{"formula": "a-Se-Ge-Te (25 at.% Ge and 15 at.% Te, balance Se)", "xc": "DFT (r2SCAN)", "remark": "a learned potential made the glass", "static dielectric constant": 10.0}
{"formula": "a-GeTe₃Se", "xc": "r2SCAN with HSE06's shift", "remark": "a learned potential made the glass", "refractive index at 1550 nm": 3.909}
{"formula": "amorphous Si70Ca22Al8 oxide", "xc": "r2SCAN+rVV10", "remark": "a learned potential made the glass", "density [g/cm³]": 2.529, "Young's modulus [GPa]": 68.4, "mean coordination of the cations": 4.48, "mean bond length [Å]": 1.870, "formation energy [eV/atom]": -3.08}
{"formula": "amorphous Zr-doped SiO₂ (24 cation % Zr)", "xc": "DFT (r2SCAN)", "remark": "a learned potential made the glass", "static dielectric constant": 6.12}
{"formula": "amorphous Si90Ca10 oxynitride with 15% N", "xc": "DFT (r2SCAN)", "remark": "a learned potential made the glass", "static dielectric constant": 5.66}
{"formula": "a-Sb₂Se₃", "xc": "r2SCAN with HSE06's shift", "remark": "a learned potential made the glass; this method failed a lab check: Tauc gap, between like materials", "calculated Tauc gap [eV]": 1.43}
{"formula": "a-Ge-Te-Sb (32 at.% Te and 26 at.% Sb, balance Ge)", "xc": "r2SCAN+rVV10", "remark": "a learned potential made the glass", "density [g/cm³]": 5.686, "Young's modulus [GPa]": 35.8, "mean coordination": 3.18, "mean bond length [Å]": 2.690, "formation energy [eV/atom]": 0.0946}
{"formula": "amorphous Hf85Zr15 oxynitride with 50% N", "xc": "r2SCAN+rVV10", "remark": "a learned potential made the glass", "density [g/cm³]": 9.385, "Young's modulus [GPa]": 160, "mean coordination of the cations": 5.91, "mean bond length [Å]": 2.140, "formation energy [eV/atom]": -2.68}
{"formula": "amorphous Ni-W-Ir-B alloy (24 at.% W, 14 at.% Ir and 12 at.% B, balance Ni)", "xc": "DFT (r2SCAN)", "remark": "a learned potential made the glass", "density [g/cm³]": 14.14, "mean coordination": 11.9, "mean bond length [Å]": 2.545, "formation energy [eV/atom]": 0.0204}
{"formula": "amorphous Ga25In15Se60", "xc": "r2SCAN+rVV10", "remark": "a learned potential made the glass", "density [g/cm³]": 5.097, "Young's modulus [GPa]": 38.5, "mean coordination": 3.37, "mean bond length [Å]": 2.539, "formation energy [eV/atom]": -0.600}
{"formula": "a-Se-Te-P (39 at.% Te and 14 at.% P, balance Se)", "xc": "r2SCAN with HSE06's shift", "remark": "a learned potential made the glass; this method failed a lab check: Tauc gap, between like materials", "calculated Tauc gap [eV]": 0.906}
{"formula": "amorphous silicon aluminum oxide (Si₀.₇₅Al₀.₂₅O₁.₈₇₅)", "xc": "r2SCAN with HSE06's shift", "remark": "a learned potential made the glass", "calculated Tauc gap [eV]": 6.78, "refractive index at 633 nm": 1.490}
{"formula": "a-Te-Ge (18 at.% Ge, balance Te)", "xc": "r2SCAN with HSE06's shift", "remark": "a learned potential made the glass; this method failed a lab check: Tauc gap, between like materials", "calculated Tauc gap [eV]": 0.605}
{"formula": "a-Sb-Se-As-S (33 at.% Se, 15 at.% As and 12 at.% S, balance Sb)", "xc": "r2SCAN with HSE06's shift", "remark": "a learned potential made the glass; this method failed a lab check: Tauc gap, between like materials", "calculated Tauc gap [eV]": 0.966}
{"formula": "a-SiZrON (36.8 at.% Si, 2.3 at.% Zr, 26.2 at.% O and 34.7 at.% N)", "xc": "r2SCAN+rVV10", "remark": "a learned potential made the glass", "density [g/cm³]": 2.925, "Young's modulus [GPa]": 159, "mean coordination of the cations": 4.10, "mean bond length [Å]": 1.742, "formation energy [eV/atom]": -1.81}
{"formula": "a-LaON (42.3 at.% La, 46.2 at.% O and 11.5 at.% N)", "xc": "r2SCAN with HSE06's shift", "remark": "a learned potential made the glass", "calculated Tauc gap [eV]": 3.05, "refractive index at 633 nm": 2.264}
{"formula": "amorphous Ni-Ta-B alloy (38 at.% Ta and 12 at.% B, balance Ni)", "xc": "DFT (r2SCAN)", "remark": "a learned potential made the glass", "density [g/cm³]": 12.83, "mean coordination": 11.9, "mean bond length [Å]": 2.620, "formation energy [eV/atom]": -0.171}
{"formula": "a-La-Hf-O (cation ratio La:Hf = 90:10)", "xc": "DFT (r2SCAN)", "remark": "a learned potential made the glass", "static dielectric constant": 27.0}
{"formula": "a-Se-Sb-Ge (35 at.% Sb and 15 at.% Ge, balance Se)", "xc": "r2SCAN with HSE06's shift", "remark": "a learned potential made the glass", "refractive index at 1550 nm": 3.812}
{"formula": "a-IGO (Ga:In = 52:48)", "xc": "r2SCAN with HSE06's shift", "remark": "a learned potential made the glass", "refractive index at 633 nm": 2.005}
{"formula": "a-Ge-Se-As-Te (30 at.% Se, 25 at.% As and 5 at.% Te, balance Ge)", "xc": "r2SCAN with HSE06's shift", "remark": "a learned potential made the glass", "refractive index at 1550 nm": 3.856}
{"formula": "a-B-Al-O (cation ratio B:Al = 52:48)", "xc": "r2SCAN+rVV10", "remark": "a learned potential made the glass", "density [g/cm³]": 2.496, "Young's modulus [GPa]": 87.2, "mean coordination of the cations": 3.79, "mean bond length [Å]": 1.627, "formation energy [eV/atom]": -2.83}
{"formula": "a-As-Te-Sb (33 at.% Te and 17 at.% Sb, balance As)", "xc": "r2SCAN with HSE06's shift", "remark": "a learned potential made the glass; this method failed a lab check: Tauc gap, between like materials", "calculated Tauc gap [eV]": 0.551}
{"formula": "amorphous Sb32Ge18Ga10S40", "xc": "r2SCAN with HSE06's shift", "remark": "a learned potential made the glass; this method failed a lab check: Tauc gap, between like materials", "calculated Tauc gap [eV]": 0.604}